Computed values

We ran HSE06 on r2SCAN+rVV10 geometries on a (111) superlattice composed of the perovskites BaTiO3 and BaSnO3 (alternating layers 3 and 1 cation planes thick, mechanically free) (remark: not checked against measurements) and found that its total energy relative to the perovskite end members (0.75 BaTiO3 + 0.25 BaSnO3) is 23.4 meV per formula unit.